Calculated properties

r2SCAN gives an In atom (bonded to 5 O; 3.72 Å from the defect) at an O vacancy with one H 2.3 Å away (charge -1; as H on metal; the missing O was bonded to 1 In and 2 Ga; the metals nearest to the vacant site are Ga at 1.5 Å, Zn at 1.6 Å, Zn at 2.3 Å, Ga at 2.5 Å and Ga at 3.0 Å) in a-InGaZnO4 (remark: not checked against measurements; a learned potential made the glass; metals trap two of the electrons, and in HSE06 such forms are almost never as stable as charge +1; without the cell's charged background, about 0.2 eV higher per unit of positive charge; with the core hole its sign may differ) an initial-state In 1s core-level binding energy shift relative to the In average in the defect-free film of 0.08 eV and a change in the atom's initial-state In 1s binding energy on introducing the defect of -0.18 eV.
HISS gives a Ga dopant on a Zr site in monoclinic zirconia in P21/c (net spin 1 μB at charge 0 and 0 μB at charge -1) (remark: the same atoms are lower as another defect; the carrier changes its orbital on the way; such barriers missed their lab check, and real ones can be far lower) an E_b (Marcus), electron capture, q = 0 of 1.62 eV.
r2SCAN gives H interstitial near the interface of SiO2 and Si0.5Ge0.5(001) strained to Si (4.0 Å into the Si0.5Ge0.5 from interface 2, bonded to 2 Si at charge +1, bonded to 1 Si at charge -1) (remark: one site in one model; one charge is only metastable; the same calculation in HSE06 missed its lab check) an energy of the 0/-1 transition level relative to the valence-band edge of Si0.5Ge0.5 of -0.02 eV.
PBEsol ΔSCF on r²SCAN+rVV10 geometries predicts that a Sn atom (bonded to 3 N, and to As of the surface) of intact adsorbed Sn(NMe2)4 on bare GaAs(110) (coverage 0.74 per nm²) (remark: not checked against measurements; partly dissociated, with a bond stretched by over 18%) has a Sn 3d5/2 binding energy shift with respect to the Sn atom bonded to 4 N in Sn(NMe2)4 vapour of -0.55 eV.